wurtzite GaN [#186], (S_N–Sc_Ga) defect complex, charge +1, C3v symmetry; r2SCAN meta-GGA; mean distance from S to 3 Ga neighbours (for the defect's S) 2.246 Å; net spin moment 0 μB